LAK on r2SCAN geometries gives an In atom (bonded to 5 O and 1 H; to 6 O without the defect; 1.89 Å from the defect) at interstitial H (charge -1; as H on metal; nearest metals Zn at 1.7 Å, In at 1.9 Å, Zn at 2.9 Å, In at 2.9 Å and In at 3.4 Å) in amorphous InGaZnO4 of low density (5.53 g/cm³) (remark: such values missed their lab check, which had only other elements; a learned potential made the glass; usually not the lowest form at this charge) a ¹¹⁵In quadrupole coupling C_Q (eQV_zz/h) of -137 MHz.

r2SCAN+rVV10 predicts that the tetragonal (P42/nmc) phase of HfO2 doped with Mg on 6.25% of cation sites, with 3.12% of the O sites vacant for charge compensation (clamped to the polar phase's (001) plane at 0% biaxial strain, in its own lowest orientation, one quasi-random Hf30Mg2O62 cell) (remark: not checked against measurements; the tetragonal cell is distorted, and is tetragonal only on average) has an ε∞ (mean) of 4.60.

transition-state theory on optB88-vdW//r2SCAN+rVV10 gives the reaction [C5HF6O2]* + Hf(NMe2)4 → NMe2* + [C5HF6O2]Hf(NMe2)3* (Hf(NMe2)4 = tetrakis(dimethylamido)hafnium) at a full inhibitor layer of hexafluoroacetylacetone (enol) (bound by Hhfac → C5HO2F6* + ½ H2; 2.5 per nm²) on bare Ru(0001) (1.57 nm² cell, gas at 10 Pa) (remark: not checked against measurements; from a constrained structure, not a true saddle; with estimated vibrations) a log k (base 10, k in s⁻¹) for the surface reaction from the adsorbed state at 250 °C of -18.6.

r2SCAN on r2SCAN+rVV10 geometries gives one H2 molecule in hydrogenated amorphous silicon carbonitride (SiCN:H) with 39% H (modelled as Si36N22C28H54) (at one cell's lowest site, centred 2.59 Å from the nearest atom of the undisturbed glass, closest contact H to H 2.61 Å) (remark: not checked against measurements; the glass is a bond-switching model) a solution energy E_sol (gas-phase reference, negative = bound) of -0.05 eV.

LAK predicts that Al3La5Ni2 (Cmcm, #63) (r2SCAN structure, axes b < c < a) has an average carrier speed at the Fermi level of 2.18 ×10⁵ m/s.

r²SCAN predicts that a self-supporting film (orientation (110), thickness 1.77 nm) of Cu (Fm-3m, #225) (14 atomic layers) has an electronic density of states at the Fermi energy, N(EF) of 0.284 states/(eV atom).

DD-PBE0 on HSE06 geometries predicts that substitutional zinc next to an interstitial hydrogen atom in Si (charge 0, spin 1/2, about C1 symmetry, nucleus: Si with 3 Si at 2.32 to 2.35 Å and 1 Zn at 2.39 Å, with the most spin) (remark: probably depends on the cell's size; the isotropic part lacks core polarization) has an isotropic part of the ²⁹Si hyperfine tensor of -36.3 MHz and an axial component b of the ²⁹Si hyperfine tensor (A∥ = a + 2b) of -19.7 MHz.

PBEsol on r2SCAN+rVV10 geometries gives an La_Hf + V_O complex at the (010)-plane 180° domain wall in Pca2₁ orthorhombic HfO2 (with the tetragonal pattern reversed and the polar layers in register, which is locally Pbca, charge +1, defect at (0, 0, 0) and (0.25, -0.25, 0.25) of the non-polar parent's cell, 3-fold O site, one defect per 53 Å² of wall, wall moving with oxygen crossing the cation plane) (remark: not checked against measurements) a total barrier to moving the same area of domain wall with no defect present of 0.806 eV.

r²SCAN predicts that Y on Al's site in wurtzite AlN (P63mc) (in its lowest form at each charge) (remark: not checked against measurements) has a minimum principal component of the elastic dipole tensor for q = 0 (positive = expansive) of 13.4 eV, a P2 (q = 0), elastic dipole tensor eigenvalue with P1 ≤ P2 ≤ P3 (positive for expansion) of 18.5 eV and a largest principal value of the elastic dipole tensor in charge state 0 (positive for lattice expansion) of 18.5 eV.

RPBE + transition-state theory with r2SCAN vibrations predicts that Rh2Si (Pnma, #62) (0.2 at.% excess Si) (remark: the same calculation in r2SCAN missed its lab check on diffusion in compounds; a lower path may exist) has a local Arrhenius slope −kB ∂ln D/∂(1/T) at 300 °C for net-transport, non-tracer D of Rh along c of 1.25 eV, a log10 D_Rh (cm²/s) at 100 °C, ∥ c, net transport, not tracer of -22.4, a log10 D_Rh (cm²/s) at 300 °C, ∥ c, net transport, not tracer of -16.4 and a log10 D_Rh (cm²/s) at 400 °C, ∥ c, net transport, not tracer of -14.8.

ωB97M-V//ωB97X-D3(BJ) predicts that gaseous MoO(NMe2)2 (name: bis(dimethylamido)oxomolybdenum) has a GS spin multiplicity of 1.

r2SCAN+rVV10 gives HF-covered Ge(100), 6.3 molecules/nm² adsorbed on the clean p(2×2) buckled-dimer reconstruction (1.28 nm² cell) (remark: a rebuilt layer, which a real surface needn't reach; from a provisional projection) an average back-bond ICOHP to Ge before surface modification (bonds that stay intact, surface Ge that receives 1 added H) of -4.80 eV and a post-modification mean ICOHP of surviving Ge-Ge back bonds at surface Ge bonded to 1 added H of -5.15 eV.

optB88-vdW//rev-vdW-DF2 gives W(OH)F4(ads) on Si-terminated WSi2(112), tetragonal phase (remark: the same calculation in rev-vdW-DF2 missed its lab check; some starts fell apart, so it may be short-lived) a formation energy taking W(s), HF(g), H2O(g) and H2(g) as the reference states of -3.91 eV.

transition-state theory on r2SCAN+rVV10 (no better than guessing on published processes) gives the initial uptake of methoxo(methyl)bis(methylcyclopentadienyl)hafnium with no inhibitor on a-WO3 (4.1 OH/nm², model of W native oxide) vs. a-SiO2 (4.1 OH/nm²) (precursor at 10 Pa) (remark: this method missed its lab check on sticking probabilities; first steps on ideal surfaces, not a film's selectivity; one patch of a glass that a learned potential made; the reference surface relaxed to a lower form; the slab has a lower form; this approach missed its lab check on selectivity; uptake on oxidised W may be too high) a log₁₀(r(oxidised W)/r(SiO2)), T = 150 °C of 0.1, a log₁₀(r(oxidised W)/r(SiO2)), T = 250 °C of 0.8 and a log₁₀(r(oxidised W)/r(SiO2)), T = 350 °C of 1.8.

PBE0-D3(BJ) on r2SCAN+rVV10 geometries gives the reaction Si-CH3 + HCl → Si-Cl + CH4 of one molecule with one Si-CH3 bond in carbon-doped oxide (SiCOH) with one CH3 for every three Si (amorphous Si30C10O55H30 model) (at one 1.83 Å bond picked as typical, with the attacked Si bonded to 3 O and 1 C, and the leaving C to 3 H and 1 Si at angles of 110°, 110° and 112° to the bond) (remark: barely checked against measurements; the glass is a bond-switching model; probably about 0.2 eV too low, to judge by coupled cluster on molecules) an ETS (vs. free gas + empty glass) of 1.85 eV and an ETS − E(lowest state of the molecule beside the bond) of 1.91 eV.

HSE06 on r2SCAN+rVV10 geometries gives polar orthorhombic (Pca21) ZrO2 with Ba on 3.12% of the cation sites and compensating vacancies on 1.56% of the O sites ((001) film at +3% biaxial strain, one quasi-random Zr31BaO63 cell, uniform polarization reversal with the polar and spacer layers swapping roles) (remark: not checked against measurements; the path passes a structure below both polar states; may be too low, as this method's own top may lie elsewhere) a ferroelectric switching barrier of 8.3 meV per formula unit.

r²SCAN gives a Ti atom (bonded to 3 O at 2.00 to 2.22 Å and 3 N at 2.06 to 2.07 Å; in the electrode's outer plane that the polarization points towards) in a stack of orthorhombic Hf0.5Zr0.5O2 slab between the (111) surfaces of two TiN electrodes (remark: one small model of the interface; the stack's own moments are left out) a ground-state Bader charge of Ti of 1.84 e.

transition-state theory on optB88-vdW//r2SCAN+rVV10 (no better than guessing on published processes) predicts that the initial uptake of dicarbonyl(cyclopentadienyl)(ethyl)ruthenium with no inhibitor on bare Ru(0001) vs. a-SiO2 (4.1 OH/nm²) (precursor at 10 Pa) (remark: r2SCAN+rVV10 missed its lab check on sticking probabilities; first steps on ideal surfaces, not a film's selectivity; one patch of a glass that a learned potential made; the slab has a lower form; this approach missed its lab check on selectivity; uptake on Ru(0001) may be too high; uptake on SiO2 is rough) has a log10 of the Ru(0001)/SiO2 uptake rate ratio at 150 °C of 3.1, a log10 of the Ru(0001)/SiO2 uptake rate ratio at 250 °C of 3.5 and a log10 of the Ru(0001)/SiO2 uptake rate ratio at 350 °C of 3.8.

r2SCAN+rVV10 gives bismuth adatom on a free-standing trigonal-prismatic (2H) WSe2 monolayer (remark: such values missed their lab check) a (0/1+) donor level above the valence band of 0.07 eV, a (0/1+) donor level below the conduction band of 1.64 eV and an absolute (+1/0) transition level (vacuum level = 0) of -5.28 eV.

r²SCAN gives an O atom (bonded to 4 In; 2.63 Å from the defect) at interstitial H (charge -1; as H on metal; nearest metals In at 1.9 Å, In at 2.2 Å, In at 2.6 Å, In at 3.2 Å and In at 3.3 Å) in a-InGaZnO (In:Ga:Zn = 10:1:1) (remark: such values missed their lab check; a learned potential made the glass; usually not the lowest form at this charge) a ¹⁷O QCC (C_Q) of -2.95 MHz and an EFG asymmetry parameter η of 0.68.

LAK on r2SCAN geometries gives an O atom (bonded to 2 Ga and 2 Zn at 1.85 to 2.28 Å) in a-InGaZnO (In:Ga:Zn = 1:3:6) (defect-free, quenched sample 1) (remark: such values missed their lab check; a learned potential made the glass) a ¹⁷O QCC (C_Q) of 3.85 MHz.

r2SCAN on HSE06 geometries gives an oxygen dopant on a nitrogen site in cubic BN (charge 0, spin 1/2, about Td symmetry) (remark: this charge is never the stable one; may not be the lowest state of this charge; not fully relaxed; the cell is far too small for this state) a total net spin on boron atoms of 0.77 electrons, a total net spin on nitrogen atoms of 0.21 electrons and a total net spin on oxygen atoms of 0.02 electrons.

r2SCAN+rVV10 predicts that a ferroelectric Pca2_1 Hf0.5Zr0.5O2(001) film sandwiched between Ag(111) electrodes under short-circuit conditions (8 cation planes thick, ordered alloy, fcc Ag strained to fit the film, abrupt single-domain model, polarization counted from cubic fluorite, at the interface that the polarization points away from) (remark: not checked against measurements) has a number of contacts per unit area between film Hf and electrode Ag atoms of 8.8 per nm², a smallest interatomic separation between film-side Hf and electrode-side Ag of 3.44 Å and a mean separation of film Hf and electrode Ag atoms in contact across the interface of 3.67 Å.

GGA-PBEsol predicts that Mo–vacancy pair on the Si sublattice in Mo5Si3 (I4/mcm, #140) (remark: not checked against measurements) has a binding energy Eb (Si vacancy and Mo on Si's site, positive means attraction) of 0.06 eV.